Computed values

Q: What does DFT-LDA give for a (100) slab of Cu3Ni2 [No. 12] (3.6 Å thick)?
A: The magnetization M is 0.17 μB per atom.

Q: What does DFT (PBEsol) give for PdCoFe2 [No. 123]?
A: The magnetization M is 1.89 μB per atom.

Q: What does DFT (PBE) give for tetragonal FeTe [P4/nmm]?
A: The magnetization M is 1.00 μB per atom.

Q: What does PBE+D2 give for an atomically thin sheet of NiClBr [No. 160] (number of layers: 2)?
A: The magnetization M is 0.67 μB per atom.

Q: What does rev-vdW-DF2 give for Ag2Cr3S6Te [P-62m]?
A: The magnetization M is 0.17 μB per atom.

Task: estimate the DFT (r2SCAN) result for the (100) surface of NiFe [Pmmn] (3.8 Å film).
Answer: magnetization M 1.90 μB per atom

Q: What does DFT (PBE) give for the (110) surface of CrNbO4 [I41md] (7.0 Å film)?
A: The magnetization M is 0.50 μB per atom.

Task: estimate the DFT (PBEsol) result for RuTiSr2O6 [No. 87].
Answer: magnetization M 0.20 μB per atom

Task: estimate the DFT-LDA result for FeTa [No. 221].
Answer: magnetization M 0.41 μB per atom

Task: estimate the DFT-LDA result for a thin film exposing the (100) face of manganese phosphide (~8 Å thick, outermost P replaced by B) (remark: doubtful).
Answer: magnetization M 0.18 μB per atom

Task: estimate the DFT (r2SCAN) result for NbVO4 [No. 65].
Answer: magnetization M 0.33 μB per atom

Q: What does hybrid DFT (HSE06) give for Ta3MoO8 [No. 8]?
A: The magnetization M is 0.18 μB per atom.

Q: What does DFT (PBE) give for MoCrTi4N6 [No. 12]?
A: The magnetization M is 0.18 μB per atom.

Q: What does DFT-LDA give for a thin film exposing the (110) face of FeCo (~8 Å thick, outermost Fe replaced by Pt)?
A: The magnetization M is 1.63 μB per atom.

Task: estimate the DFT (PBEsol) result for a (001) slab of Cu2Ni2Ru [No. 12] (8.1 Å thick).
Answer: magnetization M 0.32 μB per atom

Q: What does LDA (VWN) give for Au5Fe3 [No. 10]?
A: The magnetization M is 1.05 μB per atom.